First-principles data

compound  space group  functional  HSE06 bandgap pressure coefficient dE_g/dP [meV per GPa]
La2NbReN6  R3  HSE06, on r2SCAN+rVV10's cells  -17.2